[DFT (PBEsol)] tetragonal Mn2As (space group P4/nmm, No. 129): electronic DOS in a window of about ±0.4 eV centered on the Fermi energy = 0.728 states/eV per atom, spin polarization P close to the Fermi level = -18.56 %, max. atomic spin moment m_s = 2.895 Bohr magnetons; vs experimental value: ordered moment = 3.7 μB (for Mn, site I, neutron diffraction)
[DFT (r2SCAN)] trigonal CrTaN2 (space group P3m1, No. 156): electronic DOS in a window of about ±0.4 eV centered on the Fermi energy = 0.416 states/eV per atom, spin polarization P close to the Fermi level = 3.50 %, max. atomic spin moment m_s = 2.212 Bohr magnetons
[DFT (PBEsol)] Th2Ni17 (space group P63/mmc), neutral Ni vacancy (10-fold site), 38-atom cell: electronic DOS in a window of about ±0.4 eV centered on the Fermi energy = 1.400 states/eV per atom, spin polarization P close to the Fermi level = -31.82 %, total magnetic moment per cell = 9.364 Bohr magnetons, max. atomic spin moment m_s = 0.403 Bohr magnetons
[DFT (PBEsol)] tetragonal MoGeSi (space group I4mm, No. 107), neutral Si-on-Mo antisite defect (Si_Mo), calculated in a cell of 27 atoms: electronic DOS in a window of about ±0.4 eV centered on the Fermi energy = 0.295 states/eV per atom
[r²SCAN+D3(BJ)] orthorhombic GaInNAs (space group Pmc21, No. 26): electronic DOS in a window of about ±0.4 eV centered on the Fermi energy = 0.148 states/eV per atom
[DFT (r2SCAN)] B2 AlRu: electronic DOS in a window of about ±0.4 eV centered on the Fermi energy = 0.702 states/eV per atom
[PBE+D3+SOC] NaCd3 (space group Fm-3m): electronic DOS in a window of about ±0.4 eV centered on the Fermi energy = 0.321 states/eV per atom
[AM05] fluorite-type CoSi2 (space group Fm-3m, No. 225), neutral Co-on-Si antisite defect (Co_Si), calculated in a cell of 48 atoms: electronic DOS in a window of about ±0.4 eV centered on the Fermi energy = 0.437 states/eV per atom, spin polarization P close to the Fermi level = -1.95 %, total magnetic moment per cell = 1.172 Bohr magnetons, max. atomic spin moment m_s = 0.853 Bohr magnetons